Simulation summary

According to HSE06 on r²SCAN geometries, an O atom (bonded to 1 In, 1 Ga and 1 Zn; 2.86 Å from the defect) at an O vacancy holding two H (charge 0; as two H on metals; the missing O was bonded to 2 Ga and 2 Zn; nearest metals Ga at 1.8 Å, Zn at 2.1 Å, Ga at 2.7 Å, Zn at 2.7 Å and Zn at 3.6 Å) in amorphous InGaZnO4 of low density (5.24 g/cm³) (remark: such values missed their lab check; a learned potential made the glass; includes a lasting rearrangement of the glass; the sign means little, as η is near 1) has a nuclear quadrupole coupling constant C_Q of ¹⁷O of -4.04 MHz.